Simulation summary

Within LDA, ScCoAl2 [P4/mmm] (remark: doubtful: the cell and its end members may not have kept one structure) is found to have an excess enthalpy over a mechanical mixture of Pm-3m ScAl and Pm-3m CoAl of 209.1 meV atom⁻¹.